Measurements on bulk SrO (phase not stated) find a band gap of 5.7 eV (indirect, approximate). Within DFT (PBEsol), a (101̄1)-oriented hexagonal SrO surface (space group P6₃/mmc) (9.0 Å film) is found to have a theoretical electronic band gap of 1.78 eV.

The neutral V_Sn defect (8-fold site) in orthorhombic NbSn₅ (space group Pmma) (24-atom cell) was studied in HSE12s, where its mean density of states in a window of roughly ±0.4 eV centred on E_F equals 0.418 states/eV per atom.

Au3In4Bi3 (space group P3m1) was studied in PET-MAD-S 1.6 (machine-learned potential), where its average volume per atom equals 26.8 Å3/atom.

Within DFT (PBEsol), a (101)-oriented tetragonal Ti₄MoN₄ surface (space group I4/m) (10.7 Å film) is found to have an electron work function of 3.02 eV.

a (100)-oriented monoclinic Fe₂Co₃Ni₄ surface (space group C2/m) (10.0 Å film) was studied in r2SCAN meta-GGA, where its mean NN distance equals 2.421 Å, its film thickness measured between the outermost atomic centers equals 9.557 Å and its smallest interatomic separation equals 2.396 Å.

BeHgZn3Te5 (space group Imm2) was studied in DFT (PBEsol), where its bulk modulus K equals 50 GPa.

triclinic Sn₄Ge₃ (space group P1) was studied in DFT-LDA, where its mean density of states in a window of roughly ±0.4 eV centred on E_F equals 0.123 states/eV per atom.

Within r2SCAN meta-GGA, Ta substituting for Zr (site 1 of 2) in HfZr6In (space group P-6m2) (16.7% Ta) is found to have a mean density of states in a window of roughly ±0.4 eV centred on E_F of 0.930 states/eV per atom.

Within rVV10, monoclinic MnGeCl₄ (space group C2/m) (remark: doubtful) is found to have a hole effective mass (harmonic mean over directions) of 1.405 m_0.

Within HISS+SOC, a (100)-oriented tetragonal PtPb₂ surface (space group I4/mcm) (13.9 Å film) is found to have a mean density of states in a window of roughly ±0.2 eV centred on E_F of 0.394 states/eV per atom.

cubic FeCoGaSi (space group F4̄3m) was studied in PET-OMat-S (machine-learned potential), where its E_f equals -0.31 eV atom⁻¹.

A 2D slab of ordered GeSe₀.₂₅S₀.₂₅Te₀.₅ was studied in DFT-LDA, where its theoretical electronic band gap equals 0.59 eV.

The (010) surface of Fe5As (space group Cmmm) (5.9 Å film) was studied in HSE06 hybrid DFT, where its theoretical electronic band gap equals 0.00 eV.

cubic Nb₆SnPb (space group Pm3̄) was studied in DFT (PBEsol), where its mean density of states in a window of roughly ±0.4 eV centred on E_F equals 1.165 states/eV per atom, its maximum zone-centre vibrational frequency of the computational cell equals 202.1 1/cm and its enthalpy of mixing ΔH_mix from the Pm3̄n end members Nb₃Sn and Nb₃Pb equals -1.803 meV atom⁻¹.

In3Au2Sb3P2 (space group C2/m) was studied in DFT (PBEsol), where its E_f equals 0.00 eV atom⁻¹.

The (001) surface of Tl2HgBr4 (space group C2/m) (7.7 Å film) was studied in TASK, where its electron affinity equals 2.72 eV.